GGA-PBEsol gives interstitial O in wurtzite AlN [P63mc] (charge -2) a d(O–Al) for the 4th–6th nearest Al atoms of 2.43 Å and a radial spring constant between oxygen and the 4th to 6th closest aluminum atoms of -2.9 eV/Å².